{"formula": "orthorhombic CoIr3", "sg": "Pmmm", "xc": "r2SCAN", "N(EF) with SOC [per eV per atom]": 0.86, "cohesive energy per atom with spin-orbit coupling (SOC) [eV per atom]": 5.93}
{"formula": "ScPdPtSn", "sg": "F-43m", "xc": "r2SCAN", "N(EF) with SOC [per eV per atom]": 0.42}
{"formula": "orthorhombic Ca5Rh2Au2", "sg": "Cmce", "xc": "r2SCAN", "N(EF) with SOC [per eV per atom]": 0.46}
{"formula": "tetragonal ScMgHfAg", "sg": "P4mm", "xc": "r2SCAN", "N(EF) with SOC [per eV per atom]": 0.75}
{"formula": "AcSnH", "sg": "Cmcm", "xc": "r2SCAN", "N(EF) with SOC [per eV per atom]": 0.20}
{"formula": "triclinic Au8SnSb2", "sg": "P-1", "xc": "r2SCAN", "N(EF) with SOC [per eV per atom]": 0.37}
{"formula": "tetragonal LaPdPtAl2", "sg": "P4/nmm", "xc": "r2SCAN", "N(EF) with SOC [per eV per atom]": 0.62}
{"formula": "monoclinic Cr3Ir7", "sg": "C2/m", "xc": "r2SCAN", "N(EF) with SOC [per eV per atom]": 0.65, "cohesive energy per atom with spin-orbit coupling (SOC) [eV per atom]": 5.76}
{"formula": "tetragonal Y5Fe2Au", "sg": "I4/mcm", "xc": "r2SCAN", "N(EF) with SOC [per eV per atom]": 0.78}
{"formula": "orthorhombic Ba2AgHfSe5", "sg": "Cmc2_1", "xc": "r²SCAN+rVV10", "N(EF) with SOC [per eV per atom]": 0.36}
{"formula": "Mg8Ni2Pt", "sg": "C2/m", "xc": "r2SCAN", "N(EF) with SOC [per eV per atom]": 0.38, "cohesive energy per atom with spin-orbit coupling (SOC) [eV per atom]": 2.76}
{"formula": "monoclinic Ta2Nb5Mo4", "sg": "C2/m", "xc": "r2SCAN", "N(EF) with SOC [per eV per atom]": 0.79}